r2SCAN+U run on TmCrO3 (Pnma), at 600 K finished: a-axis κph within one 100 nm crystallite = 3.2 W/(m·K), lattice thermal conductivity κL of an individual 100 nm crystallite along the b axis = 2.8 W/(m·K), c-axis κph within one 100 nm crystallite = 2.9 W/(m·K)